Computed values

| Formula | Space group | System | Functional | Remark | Result |
|---|---|---|---|---|---|
| monoclinic Zr2MoN3 | C2/m, #12 | neutral Zr vacancy (site 1 of 2), 36-atom cell | HSE12s | - | average DOS within approximately ±0.4 eV of the Fermi level 0.279 states/eV per atom |
| Nb2WCN2 | P-6m2 | F substituting for N, 1 in 8 | optB88-vdW | - | average DOS within approximately ±0.4 eV of the Fermi level 0.335 states/eV per atom |
| hexagonal LaRh2Zn3 | P6/mmm, #191 | neutral La-on-Rh antisite, 36-atom cell | HSE06 | - | average DOS within approximately ±0.4 eV of the Fermi level 0.419 states/eV per atom |
| cubic Ca4Rh3H12 | Im-3m, #229 | F-on-H substitution (1-fold site), 1 in 24 | r²SCAN | doubtful | average DOS within approximately ±0.4 eV of the Fermi level 0.137 states/eV per atom |
| Ti4CuZn | - | (110) film, about 10 Å thick, with Ni for the outermost Cu | GGA-PBEsol | doubtful: the cells may be in different spin or electronic states, so their differences needn't come from the stated change | vacuum work function 4.03 eV |
| Sc2S3 | - | sheet | HSEsol | - | calculated widest DOS gap near the Fermi level EF 2.943 eV; calculated gap between the highest occupied and lowest unoccupied levels 2.943 eV |
| orthorhombic PdAuCu2Sn2 | Imma, #74 | - | OFR2 | doubtful: it includes the strain energy of another functional's geometry | ΔEf -0.14 eV/atom |
| monoclinic Zr2SeTe3 | Pm, #6 | sheet, 1 layer | HSE06+D3(BJ) | - | vacuum work function 4.95 eV |